Calculated properties

[DFT-r2SCAN] Mg4Zn3O7 [R-3m], at 2 GPa: cell volume per atom = 9.4 Å^3/atom
[r2SCAN+D3(BJ)] V4TiC5 [R-3m]: density of states within about 0.2 eV of the Fermi energy = 0.392 states/eV per atom
[B3LYP] Mg₂S₃Te₂Zn₃ [R3m, no. 160]: theoretical minimum direct band gap = 1.857 eV
[DFT-PBEsol] BiCa₂O₆Sc [R3̄, no. 148]: theoretical band gap = 2.29 eV
[DFT-PBEsol] Fr₄HgP₂ [R3̄m, no. 166]: Debye temperature from elastic constants = 96.19 K
[mBJ] Ga2Ti2O7 [C2/m]: electron effective mass = 1.73 m_e
[r2SCAN+D3(BJ)] xenon difluoride [I4/mmm, no. 139], uniaxial ε_[001] = +1.5%, ε_⊥ = 0: electron effective mass = 1.63 m_e
[DFT-PBEsol] Ag₂NaRbTe₂ [P3̄m1, no. 164]: cell volume per atom = 28.6 Å^3/atom
[DFT-r2SCAN] ZnZrO3 [R3c]: electron effective mass = 0.51 m_e
[TM] Au12Bi3Sb [Fmm2]: density of states within about 0.4 eV of the Fermi energy = 0.374 states/eV per atom
[DFT-HSE06] Nb3Fe8Zn [P3m1] (remark: not the ground state): density of states within about 0.4 eV of the Fermi energy = 0.504 states/eV per atom, spin polarisation in the vicinity of the Fermi level = 5.06 %, maximum site-projected spin moment = 3.059 Bohr magnetons
[WC] Al₂LaPt [Cmcm, no. 63]: density of states within about 0.2 eV of the Fermi energy = 0.838 states/eV per atom